{"formula": "gaseous Mn(MeCp)(CO)⁻", "case": "quartet, anion of: carbonyl(methylcyclopentadienyl)manganese", "xc": "ωB97X-D3(BJ)", "Hirshfeld charge on the Mn atom [e]": 0.04, "Hirshfeld charge on the methylcyclopentadienyl ligand [e]": -0.45, "Hirshfeld charge on the carbonyl ligand [e]": -0.58, "Hirshfeld spin population on the Mn atom": 3.49, "Hirshfeld spin population on the methylcyclopentadienyl ligand": 0.16, "Hirshfeld spin population on the carbonyl ligand": -0.65}
{"formula": "gaseous MnBr(CO)4⁻", "case": "doublet, anion of: bromotetracarbonylmanganese", "xc": "ωB97X-D3(BJ)", "Hirshfeld charge on the Mn atom [e]": -0.11, "Hirshfeld charge on the Br atom [e]": -0.39, "least positive Hirshfeld charge on one carbonyl ligand [e]": -0.17, "most positive Hirshfeld charge on one carbonyl ligand [e]": -0.09, "Hirshfeld spin population on the Mn atom": 0.73, "Hirshfeld spin population on the Br atom": 0.06}
{"formula": "gaseous Mn(OAc)⁺", "case": "sextet, cation of: (acetato)manganese", "xc": "ωB97X-D3(BJ)", "Hirshfeld charge on the Mn atom [e]": 1.04, "Hirshfeld charge on the acetato ligand [e]": -0.04, "Hirshfeld spin population on the Mn atom": 4.76, "Hirshfeld spin population on the acetato ligand": 0.24}